First-principles data

Calculations on AuCrHfSi<sub>2</sub> (I-4m2) with r2SCAN yield a unit-cell parameter a of 3.869 Å, a cell parameter along the c axis of 10.77 Å, a calculated density of 9.967 g cm⁻³, a mean nearest-neighbor separation of 2.489 Å and a mean Cr–neighbor distance (8 nearest neighbors) of 2.612 Å.
Calculations on MgSe<sub>2</sub>Te<sub>2</sub>Zn<sub>3</sub> (P3m1) with r2SCAN yield a unit-cell parameter a of 4.207 Å and a cell parameter along the c axis of 13.97 Å.